Calculated properties

| crystal | system | method | remark | γ_surf [J/m2] |
|---|---|---|---|---|
| trigonal K2GeF6(10-10) surface | thickness t = 19.5 Å | RPBE | doubtful: it includes the strain energy of another functional's geometry | 0.19 |